a-HfO2 (6.7 OH/nm²), (cyclopentadienyl)tris(dimethylamido)hafnium adsorbed on a full inhibitor layer of 1-octanethiol (bound by OctSH + OH* → C8H17S* + H2O; 4.2 per nm²), lateral cell area: 1.19 nm²; r²SCAN+rVV10 (remark: one patch of a glass that a learned potential made); nearest-neighbour distance from the molecule's Hf to inhibitor H: 3.22 Å; h(Hf) of the precursor above the uppermost heavy atom of the unperturbed layer: 2.1 Å; Bader charge of the adsorbate: 0.01 e